Computed values

* ordered Ga0.5Al0.5N in P3m1, (11-20) face, 7.9 Å slab: HSE06@PBE IP 6.56 eV
* anatase HfO2 in I41/amd, (100) surface, 6.0 Å film: GGA-PBEsol IP 6.48 eV
* ZnBeO2 in P3m1, (11-20) face, 4.5 Å slab: LDA IP 6.53 eV
* GaBP2 in P3m1, (11-20) face, 3.5 Å slab: optB88-vdW IP 5.54 eV
* ordered Cd0.5Zn0.5Se in R3m, (11-20) face, 8.4 Å slab: GGA-PBE IP 5.74 eV
* CrSr3N3 in P6_3/m, (0001) face, 5.3 Å slab: GGA-PBE (remark: doubtful) IP 2.34 eV
* ordered ScIn0.5Ga0.5O3 in P-3m1, (10-10) face, 5.8 Å slab: rSCAN IP 6.21 eV
* corundum-type In2O3 in R-3c, (10-11) face, 6.9 Å slab: GGA-PBE IP 7.84 eV [measured: In2O3 (Ia-3): ionisation energy 8.15 eV]